First-principles data

Crystal & Space group & System & Method & Remark & Result \\
\hline
reaction [CH3][N]1[SiH]2[N]([CH3])[C]12[CH3]* → cyclo[C(CH3)N(CH3)SiHN(CH3)]* on Ni/Si-terminated NiSi(010) (axes b < a < c) & - & - & rev-vdW-DF2 & it probably has a faster way to split; an earlier saddle may be higher; further bonds break past the saddle & transition-state Si–C bond length for the bond being broken 2.72 angstrom; magnitude of the imaginary frequency at the transition state in the rigid-slab approximation 149 cm-1; Bader charge on the adsorbate in the transition state (net) -1.00 e; zero-point vibrational energy correction to the forward reaction barrier -0.01 eV \\
dissociation of adsorbed Al(CH$_3$)$_2$Cl into adsorbed Al(CH$_3$)$_2$ and Cl on the I-covered, Al-terminated Al$_3$Ta(110) surface (5.7 I nm⁻²) & - & cell cross-section 1.4 nm^2 & r2SCAN+rVV10//rev-vdW-DF2 & the same calculation in rev-vdW-DF2 missed its lab check on clean surfaces' barriers; the layer rearranges into a higher form than its reference, and a lower one may exist & E$_a$ from the adsorbed reactant 0.69 eV \\
reaction AlH3(N(CH3)3)* → AlH2(N(CH3)3)* + H* on Al/Ni-terminated NiAl(110) precovered with 1.2 iPr-amd per nm² & - & 1.64 nm² cell, iPr-amd: N,N'-diisopropylacetamidinate & RPBE//rev-vdW-DF2 & - & E$_a$ from the adsorbed reactant 0.36 eV; apparent activation energy relative to the gas-phase reactant 0.06 eV \\
unsupported 6-cation-layer slab model of the rutile (P42/mnm) TiO$_2$ (110) surface & - & 2×1 cell, bare, 1 La_Ti + 1 H_i per 38 Å² cell, dopants in the second cation layer & one-shot HSE06 on r2SCAN+rVV10 orbitals and geometries & not checked against measurements & solution energy (taking up hexagonal La2O3 and H2O and giving off rutile TiO2) 1.090 eV per La \\
single interstitial Ge atom in a-ZrO$_2$ & - & E$_F$ = E$_g$/2 above the VBM & r2SCAN+rVV10 on r2SCAN geometries & not checked against measurements; a learned potential made the glass & equilibrium charge state 4 e \\
near-interface As vacancy in Al$_2$O$_3$/In$_{0.5}$Ga$_{0.5}$As(110) & - & 5.0 Å into the In0.5Ga0.5As from interface 1, the upper (110) face of In0.5Ga0.5As against Al2O3, at a site bonded to 2 Ga + 2 In, Fermi level at the VBM of In0.5Ga0.5As, against grey As & DFT-HSE06 & one site in one model; includes a wider rearrangement of the stack; not converged with the cell's size; not checked against measurements & defect formation energy in charge state -2 4.34 eV; defect formation energy in charge state -3 5.21 eV \\
Si diffusion along the Σ19 (116)[1-10] symmetric tilt grain boundary in bcc Mo & - & - & DFT-PBEsol & the same calculation in r2SCAN missed its lab check & migration energy of the Si–vacancy pair on Mo sites along [1-10] 1.16 eV; E$_m$^[1-10] (Si interstitial/interstitialcy) 1.19 eV \\
gaseous AlF3(SMe2) & - & name: (dimethyl sulfide)trifluoroaluminium & G0W0@ωB97X-D3(BJ)//ωB97X-D3(BJ) & - & negative of the energy of occupied level 1 relative to vacuum, counted from the highest, degenerate levels grouped 11.4 eV \\
reaction O$_2$* → 2 O* on Ru(10-15) precovered with 2.4 Me-amd per nm² & - & 1.69 nm² cell, Me-amd: N,N'-dimethylacetamidinate & optB88-vdW//rev-vdW-DF2 & the same calculation in rev-vdW-DF2 missed its lab check on clean surfaces' barriers & reverse reaction barrier with respect to separately adsorbed products 3.55 eV \\
zinc-blende GaP & F-43m & Pt on Ga's site, net spin 1 μB at charge 0 and 0 μB at charge -1 & HISS & the spin is unsure; this method missed its lab check & trap level E$_t$ − E$_v$ (−1/0) 1.06 eV; trap depth E$_c$ − E$_t$ (−1/0) 1.49 eV \\
gas-phase dissociative electron attachment e⁻ + Pt(OH)(hfac) → Pt(hfac)⁻ + OH & - & hfac: hexafluoroacetylacetonato & ωB97M-V//ωB97X-D3(BJ) & not checked against measurements; a ground state's spin is unsure & reaction threshold energy from thermochemistry at 0 K 1.44 eV \\
amorphous multicomponent oxide with In, Ga and Zn cations in a mole ratio of 1:4:1 & - & O atom (bonded to 3 Ga; 3.20 Å from the defect) at interstitial H (charge +1; as a hydroxyl; nearest metals Zn at 2.4 Å, Ga at 2.6 Å, In at 2.7 Å, Ga at 2.9 Å and Ga at 3.3 Å) & DFT-r2SCAN & such values missed their lab check; a learned potential made the glass & ¹⁷O quadrupolar coupling constant C_Q 4.05 MHz; EFG tensor asymmetry 0.53 \\
the reaction H2* → 2 H* on Rh(211) precovered with 2.2 hfac per nm² & - & 1.78 nm² cell, hfac: hexafluoroacetylacetonate & harmonic transition-state theory on rev-vdW-DF2 & this method missed its lab check on clean surfaces' barriers; it may split as it lands; the search may have missed a lower arrangement of the layer & log10 k$_{fwd}$ (s⁻¹) at 200 °C 13.0; log10 k$_{fwd}$ (s⁻¹) at 300 °C 13.1; log10 k$_{fwd}$ (s⁻¹) at 400 °C 13.1 \\
α-cristobalite SiO2(101) with 4.9 single silanols per nm² & - & reaction O-H* + GeCl4 + NMe3 → O-GeCl3* + NMe3·HCl (first ligand exchange), 1.63 nm² cell & HSE06-D3(BJ)//r2SCAN+rVV10 & - & calculated thin-slab band gap including surface states before the reaction 7.75 eV; vacuum-referenced highest occupied level of the unreacted slab -9.19 eV; position of the initial slab's lowest empty electronic state relative to E$_{vac}$ -1.44 eV; calculated band gap of the thin slab after the reaction step (surface states included, any gas-phase product removed) 6.29 eV; highest occupied orbital energy E$_{HOMO}$ of the reacted slab (vacuum level at zero, any gaseous product desorbed) -8.94 eV; position of the reacted slab's lowest empty electronic state relative to E$_{vac}$ after release of any product gas -2.65 eV \\
a bilayer of H-WSeTe (Se-W-Te from the bottom) on H-WSeTe (Te-W-Se from the bottom) midway between AbA BaB and AbA CbC stacking & - & sites lettered from the bottom, anions in capitals & HSE06-D3(BJ) on r2SCAN+rVV10 geometries & not checked against measurements; sensitive to the layer spacing, which this method didn't relax & energy relative to AbA BaB stacking 35.08 meV per unit cell \\
SiH$_3$CH$_3$ adsorbed on a silicon-terminated TaSi$_2$(10-12) slab precovered with 7.9 bromine atoms per nm² & - & cell cross-section 1.53 nm^2 & rev-vdW-DF2 & the surface itself rearranges; an adsorbed state may be short-lived; the layer has a lower arrangement that the search missed; may include a further rebuilding of the surface & Bader charge on the adsorbate (net) 0.00 e; work-function difference between the surface with and without the adsorbate 0.02 eV; wavenumber of the stiffest harmonic adsorbate mode 3023 cm-1 \\
Pt & Fm-3m, #225 & P interstitial migration, at 1 bar P2, assuming a dilute solution and no compound formation & PBEsol + harmonic transition-state theory on rescaled r2SCAN geometries and vibrations & not checked against measurements; run without spin, though r2SCAN would give the crystal moments; the small cell strains the saddle, raising its energy & log10 permeability in atoms/(m·s) at 400 °C 10.7; log10 permeability in atoms/(m·s) at 800 °C 13.4 \\
(0001)-oriented β-Si$_3$N$_4$ with surface concentrations of 6.0 × 10¹⁴ NH$_2$/cm² and 6.0 × 10¹⁴ NH/cm² & - & C atom (in C4H12N2Sb; bonded to 3 H and N; one of 4 alike) of the adsorbed product of the step N-H* + Sb(NMe2)3 → N-Sb(NMe2)2* + HNMe2, areal coverage of 0.67 per square nanometer & PBEsol ΔSCF on r2SCAN+rVV10 geometries & its lab check passed, but had no case like this; the product may have lower forms; less sure, as electrons probably drifted into a level that the hole pulls down & C 1s binding energy (referenced to the vacuum level of the adsorbate-free surface, calibrated to one measured line) 289.75 eV \\
hydrogen transfer from CH$_3$N* to the Sc/Si-terminated ScSi(010) surface (c < a < b axis convention) to give CH$_2$N* and H* & - & - & r2SCAN+rVV10//rev-vdW-DF2 & not checked against measurements & ΔE$_{rxn}$ (species adsorbed separately) -0.01 eV \\
the reactant complex of the gas-phase oxidative addition MoCl4 + Cl2 → MoCl6 & - & triplet & PW6B95-D3(BJ)//ωB97X-D3(BJ) & not checked against measurements & enthalpy minus the summed enthalpies of the isolated reactants, all at 298 K -13.4 kJ mol⁻¹ \\
bare (100) face of MgO & - & C atom (bonded to 3 H and N; one of 4 alike) of intact adsorbed SiMe2(NMe2)2, areal coverage of 0.71 per square nanometer & HSE06 ΔSCF on r2SCAN+rVV10 geometries & its lab check passed, but had no case like this & C 1s binding energy (referenced to the vacuum level of the adsorbate-free surface, calibrated to one measured line) 290.69 eV \\
C on O's site with added H near the interface of amorphous SiO2 on amorphous InGaZnO4 & - & 4.0 Å into the amorphous InGaZnO4 from interface 1 & DFT-HSE06 & one site in one model; one charge is only metastable; the passivant doesn't stay bonded at the defect; includes a wider rearrangement of the stack; an unsure charge correction; its depth differs with its charge; this method missed its lab check & (+7/+6) charge transition level above the a-InGaZnO$_4$ VBM 4.21 eV; (+5/+4) charge transition level above the a-InGaZnO$_4$ VBM 5.20 eV \\
amorphous indium gallium oxide with an atomic In:Ga ratio of 1:5 & - & O atom (bonded to 3 Ga; 3.11 Å from the defect) at an O vacancy holding one H (charge -1; as H on metal; the missing O was bonded to 1 In and 2 Ga; nearest metals Ga at 1.3 Å, Ga at 2.0 Å, In at 2.2 Å, Ga at 3.5 Å and Ga at 3.6 Å) & LAK on r2SCAN geometries & such values missed their lab check; a learned potential made the glass; metals trap two of the electrons, and in HSE06 such forms are almost never as stable as charge +1 & ¹⁷O quadrupolar coupling constant C_Q 5.06 MHz \\
product complex of the gas-phase abstraction Mo((CH3)3CN)2Cl2 + SiH3 → Mo((CH3)3CN)2Cl + SiH3Cl & - & S = 1/2 & ωB97X-D3(BJ) & - & entropy change from the isolated reactants at 298 K and 1 bar -139.4 J/(mol K); q$_{Hirshfeld}$ (first reactant fragment) -0.16 e; fragment spin population of reactant 1 0.98 \\